DFT results

A Zn atom (neighbours O at 1.93, 1.98, 2.02 and 2.40 Å; nearest metal Zn at 2.98 Å; 2.41 Å from the defect) at interstitial H (charge +1; as a hydroxyl; nearest metals Zn at 2.3 Å, Zn at 2.4 Å, Zn at 2.5 Å, Zn at 2.6 Å and Zn at 3.1 Å) in amorphous indium zinc oxide with an atomic In:Zn ratio of 1:5 was studied in LAK ΔSCF on r²SCAN geometries (remark: not checked against measurements; a learned potential made the glass; without the cell's charged background, about 0.2 eV higher per unit of positive charge), where its Zn 2p core-level binding energy shift relative to the Zn average in the defect-free film equals 0.84 eV. A Zn atom (with a share of the trapped electrons; neighbours O at 1.90, 2.01 and 2.10 Å; nearest metal Zn at 2.49 Å; 4.36 Å from the defect) at interstitial H (charge -1; as a hydroxyl; nearest metals Zn at 2.2 Å, Zn at 2.4 Å, Zn at 2.5 Å, Zn at 2.5 Å and Zn at 2.6 Å) in amorphous indium zinc oxide with an atomic In:Zn ratio of 1:3 was studied in r²SCAN ΔSCF (remark: not checked against measurements; a learned potential made the glass; it may ionize in a larger cell; metals trap two of the electrons, and in HSE06 such forms are almost never as stable as charge +1; without the cell's charged background, about 0.2 eV higher per unit of positive charge), where its Zn 2p core-level binding energy shift relative to the Zn average in the defect-free film equals -0.08 eV.